crystal & symmetry & system & method & result \\
\hline
Ca3SbBO3 & P63/mmc & - & r²SCANh & theoretical energy gap 3.0 eV \\
Pb17PdTi6O36 & Cm & - & r²SCAN+rVV10 & net magnetic moment μ 0.0 μB/atom \\
RbCu3Al4O8 & R-3m & - & r²SCAN & mass per unit volume 5.07 g/cm³; formation energy ΔEcp relative to the most competing phases 102 meV atom⁻¹; cohesive energy 5.41 eV atom⁻¹ \\
Rb2GeBr4 & P42/m & - & r²SCAN & E_f -1.4 eV atom⁻¹ \\
La2Be2O5 & C2/c & (11-1) surface & r²SCAN & surface energy per unit area 1.2 J m-2 \\
KNaBaCu4O8 & Pmmn & - & r²SCAN & area-averaged γ of the equilibrium crystal shape (ECS) 0.41 J m-2; Wulff area fraction of the main facet family 66 %; flatness of the equilibrium crystal shape 1.55; elongation of the Wulff shape 2.6; ECS sphericity 0.76; formation energy E_f of 5 nm NPs -1.199 eV atom⁻¹ \\
IrPt3Si2 & Pmn21 & - & r²SCAN & net magnetic moment μ 0.0 μB/atom \\
orthorhombic CsAsSeS₅ & Pnma & - & r²SCAN+rVV10 & E_f -0.4 eV atom⁻¹ \\